bare AlN (101̄0) substrate, surface Al atom (bonded to 3 N, and to I of the adsorbate; level with the adsorbate-free surface's top heavy atom) beside intact adsorbed SiH2I2, coverage 1.08 per nm² | PBEsol ΔSCF on r2SCAN+rVV10 geometries (remark: its lab check passed, but had no case like this; at best metastable, as a reacted form is lower) | Al 2p3/2 CLS relative to the substrate component: 0.40 eV